Compound, Symmetry, Case, Method, Remark, Result
ScO, P63/mmc, "F substituting for O, 1 in 18", DFT-PBEsol, -, DOS within ~0.4 eV of EF 0.344 states/eV per atom
IrCo, R3m, "iron-on-cobalt substitution (FeCo) (site 4 of 4), 25% Fe doping", v2-sregTM, not the ground state, DOS within ~0.4 eV of EF 1.149 states/eV per atom; spin polarization ratio near the Fermi energy -18.20 %; total spin magnetic moment of the cell 8.006 Bohr magnetons; largest single-site spin moment (m_max) 2.534 Bohr magnetons